Computed values

## Cu2MoSe4 (P-42m)
r2SCAN+rVV10 results
splitting of the top two valence bands: 0.00 eV

## SrLaAgTeS$_{2}$ (#63)
r2SCAN+rVV10 results
splitting of the top two valence bands: 0.07 eV

## CH$_{8}$BN (#62)
r2SCAN+rVV10 results
splitting of the top two valence bands: 0.00 eV

## TeOF$_{2}$ (#4)
r2SCAN+rVV10 results
splitting of the top two valence bands: 0.19 eV

## Ca$_{2}$MgAs$_{2}$ (#36)
r2SCAN+rVV10 results
splitting of the top two valence bands: 0.00 eV

## C$_{16}$H$_{12}$Cl$_{2}$OS (#4)
r2SCAN+rVV10 results
splitting of the top two valence bands: 0.11 eV

## terbium indate (#185)
r2SCAN meta-GGA results
splitting of the top two valence bands: 0.00 eV

## SmYO$_{2}$S (#156)
r2SCAN meta-GGA results
splitting of the top two valence bands: 0.00 eV

## KRhZnH$_{6}$ (#149)
r2SCAN meta-GGA results
splitting of the top two valence bands: 0.00 eV

## AgInBr4 (P-42c)
r2SCAN+rVV10 results
splitting of the top two valence bands: 0.00 eV

## C$_{5}$H$_{7}$N$_{3}$O$_{2}$S (#14)
r2SCAN+rVV10 results
splitting of the top two valence bands: 0.00 eV

## low-temperature monoclinic barium bismuth oxide (#14)
r2SCAN meta-GGA results
splitting of the top two valence bands: 0.00 eV

## Ba$_{2}$TbSbO$_{6}$ (#225)
r2SCAN meta-GGA results
splitting of the top two valence bands: 0.00 eV

## CdVSbO$_{6}$ (#163)
r2SCAN meta-GGA results
splitting of the top two valence bands: 0.10 eV

## CH$_{7}$N$_{7}$O$_{4}$ (#2)
r2SCAN+rVV10 results
splitting of the top two valence bands: 0.17 eV

## Rb$_{2}$NaBP$_{2}$ (#12)
r2SCAN+rVV10 results
splitting of the top two valence bands: 0.05 eV